Computed values

r2SCAN+rVV10 run on SF6 adsorbed on a free monolayer of h-BN, coverage 0.74 per nm², intact finished: smallest interatomic distance between non-bonded adsorbate F and surface B atoms = 3.12 Å, largest S-F bond length change, adsorbed minus free molecule = -0.001 Å